DFT results

We ran MACE-MPA-0 (machine-learned potential) on monoclinic ZrHf5N6 in C2/m, monoclinic and found that its volume per atom is 11.8 Å³/atom.
We ran GGA-PBE on Zn at the Al position in monoclinic AlGaB4N6 in Cm, monoclinic (1-in-6 replacement) (remark: doubtful) and found that its M_tot per cell is 0.332 μB and its max. atomic spin moment m_s is 0.038 μB.
We ran DFT-LDA on orthorhombic Zn2CdMgO4 in Amm2, orthorhombic and found that its effective mass of electrons is 0.18 m_0.
We ran SevenNet-l3i5+D3(BJ) (machine-learned potential) on monoclinic ZrHf3N4Cl4 in Cm, monoclinic and found that its volume per atom is 17.0 Å³/atom.
We ran GGA-PBEsol on W3Mo in Cmmm and found that its density of states within about 0.2 eV of the Fermi energy is 0.498 states/eV per atom.
When a neutral Ge self-interstitial in rhombohedral SiGe in R3m, rhombohedral (32-atom supercell, Ge-rich conditions) is calculated with MS2 (remark: doubtful: it includes the strain energy of another functional's geometry), the formation energy E_f is 3.98 eV.
We ran DFT-LDA on an isolated sheet of monoclinic Bi2Sb2S3Te3 in Cm, monoclinic (layer count 2) and found that its E_vac − E_CBM is 5.07 eV.
We ran HSE on the (111) surface of CaF2 in Fm-3m (12.5 Å film) and found that its calculated bandgap energy is 8.58 eV. Experiment gives bulk CaF2 (Fm-3m) a band gap of 12.6 eV.
When Ga at the Mg position in perovskite MgKF3 (1-in-8 replacement) is calculated with GGA-PBEsol, the substitutional energy is 5.42 eV.
We ran DFT-LDA on a neutral B interstitial in CaIrO3 in Cmcm (30-atom cell) and found that its density of states within about 0.4 eV of the Fermi energy is 0.409 states/eV per atom and its max. atomic spin moment m_s is 0.000 μB.
We ran GGA-PBEsol on monoclinic SnTi3Na8O12 in C2, monoclinic (remark: doubtful) and found that its directionally averaged hole effective mass (harmonic mean) is 1.456 m_0.
When ZnCd3Te4 in P-43m is calculated with bond-order (force field), the formation energy referenced to the R3m phases of ZnTe and CdTe is 10.14 meV/atom.